First-principles data

| Compound | Case | Functional | Remark | Nuclear quadrupole coupling constant C_Q of ¹⁷O [MHz] |
|---|---|---|---|---|
| non-crystalline InGaZnO4 | O atom (bonded to 2 In, 1 Ga and 1 Zn; 2.78 Å from the defect) at an O vacancy holding one H (charge +1; as H on metal; the missing O was bonded to 3 In and 1 Zn; nearest metals Zn at 1.8 Å, In at 2.2 Å, In at 2.3 Å, In at 2.5 Å and Zn at 3.0 Å) | LAK on r2SCAN geometries | such values missed their lab check; a learned potential made the glass | 1.78 |
| a-In–Ga–Zn–O with cation ratio In:Ga:Zn = 2:1:1 | O atom (bonded to 4 In; 2.94 Å from the defect) at an O vacancy (charge 0; the missing O was bonded to 2 In and 2 Zn; nearest metals In at 1.3 Å, In at 1.8 Å, Zn at 2.3 Å, Zn at 2.7 Å and Ga at 3.5 Å) | LAK on r2SCAN geometries | such values missed their lab check; a learned potential made the glass; includes a lasting rearrangement of the glass | 2.06 |